First-principles data

Compound & Symmetry & Case & Method & Result \\
\hline
Na₆AgAuO₂ & P-6m2 & - & HSE06 & lowest ω_opt(Γ) (< 0 if imaginary) -34.23 1/cm \\
Ca4YScS6 & C2/m & - & GGA-PBEsol & Debye temperature derived from elastic moduli 473.6 K \\
Sr2ZnNBi & P21/m & - & M06-SX & computed direct band gap 0.753 eV \\
MnCu₈ & I4/mmm & with the lattice vectors of MnPt₈ & LDA & DOS within ~0.2 eV of EF 0.441 states/eV per atom; electron spin polarization in an energy window around EF -25.94 %; highest spin magnetic moment among all atomic sites 4.122 μB \\